Computed values

compound; space group; case; theory; result
HfN; P63/mmc; wavelength: 1000, thickness: 10; r²SCAN, for the best-conducting or the mean polarisation; interband onset energy (interband ε₂ = 1, best-conducting or average polarisation) 0.35 eV
BaLaSn2O6; R32; -; r²SCAN+rVV10, for the best-conducting or the mean polarisation; "interband onset energy (interband ε₂ = 1, best-conducting or average polarisation) 0.84 eV; lowest plasmon energy for the electric field along the most conductive direction or averaged over directions 1.70 eV"